Simulation summary

r2SCAN+U gives Ni₂NbO₅ in I4mm an E_form of -1.71 eV/atom.